Calculated properties

According to hybrid DFT (HSE06), ordered InZrSe1.5S1.5 (Pm, monoclinic) (biaxially strained by +3% in the (001) plane) has a volume of 26.3 Å³ per atom.